Simulation summary

Within r2SCAN, MgO6Os2 (space group P4_2/mnm, tetragonal) is found to have a mass density of 8.55 g/cm^3, a decomposition energy (negative if stable) of -74 meV per atom and a cohesive energy per atom of 5.47 eV per atom. Within r2SCAN, ZrNbO4 (space group C2/m) is found to have a mass density of 5.80 g/cm^3, a decomposition energy (negative if stable) of 66 meV per atom and a cohesive energy per atom of 7.12 eV per atom. Al3Ir3Mn2 (space group P4/mmm, tetragonal) was studied in r2SCAN, where its mass density equals 11.57 g/cm^3, its decomposition energy (negative if stable) equals 19 meV per atom, its cohesive energy per atom equals 5.60 eV per atom and its electronic density of states at the Fermi level N(EF) equals 0.26 per eV per atom. ZnNiSb2O5 (space group P21/c) was studied in r²SCAN+U+rVV10, where its mass density equals 5.62 g/cm^3 and its decomposition energy (negative if stable) equals 42 meV per atom. Within r2SCAN, rosiaite-type MnO6Sb2 is found to have a mass density of 5.99 g/cm^3, a decomposition energy (negative if stable) of 42 meV per atom and a cohesive energy per atom of 4.47 eV per atom. CoO7Ta2 (space group C2/m, monoclinic) was studied in r²SCAN+U+rVV10, where its mass density equals 7.06 g/cm^3 and its decomposition energy (negative if stable) equals 70 meV per atom. HfO3Zn (space group Pca2_1, orthorhombic) was studied in r2SCAN, where its mass density equals 8.71 g/cm^3, its decomposition energy (negative if stable) equals 67 meV per atom and its cohesive energy per atom equals 6.14 eV per atom. Mg2O4S2 (space group P222_1, orthorhombic) was studied in r²SCAN+rVV10, where its mass density equals 2.64 g/cm^3, its decomposition energy (negative if stable) equals 93 meV per atom and its cohesive energy per atom equals 4.65 eV per atom. Mn3Ru (space group Immm) was studied in r2SCAN, where its mass density equals 8.03 g/cm^3, its decomposition energy (negative if stable) equals 7 meV per atom, its cohesive energy per atom equals 4.14 eV per atom and its electronic density of states at the Fermi level N(EF) equals 0.52 per eV per atom. Within r2SCAN, MoO6PdRu (space group P312, trigonal) is found to have a mass density of 6.83 g/cm^3, a decomposition energy (negative if stable) of 143 meV per atom, a cohesive energy per atom of 4.98 eV per atom and an electronic density of states at the Fermi level N(EF) of 0.20 per eV per atom. Co6InN3 (space group P-4m2, tetragonal) was studied in r2SCAN, where its mass density equals 7.39 g/cm^3, its decomposition energy (negative if stable) equals 361 meV per atom, its cohesive energy per atom equals 4.17 eV per atom and its electronic density of states at the Fermi level N(EF) equals 0.48 per eV per atom. Hf3N3Y (space group R3m, rhombohedral) was studied in r2SCAN, where its mass density equals 11.29 g/cm^3, its decomposition energy (negative if stable) equals 11 meV per atom, its cohesive energy per atom equals 7.07 eV per atom and its electronic density of states at the Fermi level N(EF) equals 0.29 per eV per atom.